formula; symmetry; system; theory; remark; ρ(295 K) of a square wire, w = h = 5 nm [uOhm cm]; ρ(295 K) of a square wire, w = h = 10 nm [uOhm cm]; ρ(295 K) of a square wire, w = h = 20 nm [uOhm cm]
MoPt2-type WPt2; -; (110) top surface, current along [1-11], single crystal with fully diffuse surfaces; r2SCAN + a Boltzmann size-effect model; "not checked against measurements; its bulk resistivity comes from a calculation that missed its lab check"; 74.2; 52.8; 42.2
Lu2Ni2Al; Immm, orthorhombic; (100) top surface, current along [010], single crystal with fully diffuse surfaces; r2SCAN + a Boltzmann size-effect model; "not checked against measurements; its bulk resistivity comes from a calculation that missed its lab check"; 116; 79.6; 61.1
MoCo2B4; Immm, orthorhombic; (001) top surface, current along [100], single crystal with fully diffuse surfaces; r2SCAN + a Boltzmann size-effect model; "not checked against measurements; its bulk resistivity comes from a calculation that missed its lab check"; 37.9; 24.3; 17.2
CaAu2; Imma; (011) top surface, current along [100], single crystal with fully diffuse surfaces; r2SCAN + a Boltzmann size-effect model; "not checked against measurements; its bulk resistivity comes from a calculation that missed its lab check"; 28.6; 19.3; 14.5